[strained cells' stresses (r2SCAN)] ScSbTe3 (space group Fddd), temperature: 600, bands: hse06, carriers: holes, doping: 19: P-wave modulus (AMSET input) = 57 GPa